{"formula": "tetragonal SrSiAs₂", "sg": "#122", "xc": "PBEsol", "elastic stiffness constant C13 [GPa]": 31.21, "elastic stiffness constant C33 [GPa]": 46.62, "elastic stiffness constant C44 [GPa]": 17.87, "Poisson's ratio (Hill)": 0.319, "longitudinal wave velocity of the polycrystalline aggregate [km s⁻¹]": 4.132, "isotropic aggregate VS [km s⁻¹]": 2.129}
{"formula": "trigonal SnPtS₂Se₂", "sg": "#164", "xc": "r2SCAN+rVV10", "atomic volume [Å^3/atom]": 22.6}
{"formula": "LuScIn4S8", "sg": "C2/m", "case": "-1% biaxial strain in the (010) plane", "xc": "HISS", "atomic volume [Å^3/atom]": 23.4}
{"formula": "monoclinic SrPb₅S₆", "sg": "#12", "xc": "PET-OMat-S (machine-learned potential)", "atomic volume [Å^3/atom]": 27.3}
{"formula": "monoclinic Mg₂Hg₄Se₅S", "sg": "#8", "xc": "SOGGA", "enthalpy of formation [eV per atom]": -0.50}
{"formula": "orthorhombic calcium trisulfide", "sg": "#41", "xc": "r2SCAN", "computed energy band gap [eV]": 1.21}
{"formula": "NbNi2", "sg": "Cmcm", "xc": "SevenNet-0 (machine-learned potential)", "frequency of the lowest Γ-point optical mode (negative values denote imaginary frequencies) [cm⁻¹]": 98.79}
{"formula": "monoclinic Rb₂AuCuSe₂", "sg": "#12", "xc": "r2SCAN", "atomic volume [Å^3/atom]": 34.3}
{"formula": "LaAgF4", "sg": "P4/mmm", "xc": "BLYP", "atomic volume [Å^3/atom]": 16.8}
{"formula": "orthorhombic Ga₃BP₃Sb", "sg": "#38", "xc": "PET-MAD-S 1.6 (machine-learned potential)", "enthalpy of formation [eV per atom]": -0.29}
{"formula": "orthorhombic TiMoGe₂Si₂", "sg": "#38", "case": "under uniaxial strain of +2% in the [001] direction, other dimensions fixed", "xc": "CHGNet 0.3.0 (machine-learned potential)", "strain energy [meV per atom]": 3.098, "σ (uniaxial, tension positive) [GPa]": 2.829}
{"formula": "cubic tantalum", "sg": "#229", "observed": "resistivity 13.4 μΩ cm (293 K)", "xc": "PBEsol", "ρ(300 K) [micro-ohm cm]": 12.5}
{"formula": "rhombohedral H₆O₂ICl", "sg": "#160", "case": "-3% (0001) biaxial strain, out-of-plane dimension fixed", "xc": "HSE06+BSE", "lowest direct exciton binding energy [eV]": 0.687, "first bright exciton energy EX [eV]": 4.995, "index of refraction n at a wavelength of 589 nm accounting for electron-hole attraction": 1.824}
{"formula": "rhombohedral Cd₄ZnSTe₄", "sg": "#160", "xc": "PBEsol", "electron effective mass [m_e]": 0.06}
{"formula": "trigonal zinc oxide", "sg": "#156", "xc": "rigid-ion Morse (force field)", "frequency of the lowest Γ-point optical mode (negative values denote imaginary frequencies) [cm⁻¹]": 59.13}
{"formula": "monoclinic Mg₂AlGeP", "sg": "#11", "xc": "LDA", "average DOS within approximately ±0.2 eV of the Fermi level [states/eV per atom]": 0.121}